We ran HSE06 on Be8Si7CAs4P12 (P1, triclinic) and found that its total magnetic moment per atom is 0.00 Bohr magnetons per atom.

We ran the study of adsorption in HSE06 (starting from r2SCAN's structures) on the (101) surface of Y3ZnN (Pnma) and found that its H adsorption energy (HSE06) is -1.09 eV.

We ran r2SCAN+rVV10 on Sr2CaF6 (P-3m1, trigonal) and found that its ρ_calc is 4.03 g/cc, its energy above the convex hull of competing phases is 12 meV atom⁻¹ and its atomisation energy per atom is 5.54 eV per atom.

We ran HSE06 on La4Ti3O12 (R-3, rhombohedral) and found that its total magnetic moment per atom is 0.00 Bohr magnetons per atom.